DFT results

1. MoFe2 Laves phase in P63/mmc, (10-11) surface, ending in half a plane of Fe over 2 Fe: r²SCAN γ<sub>surf</sub> 2.70 J/m2
2. Ba2TeF2 in I4/mmm, (101) surface, ending in Ba over F, from the bulk band edges: r²SCAN+rVV10 electron affinity χ -0.04 eV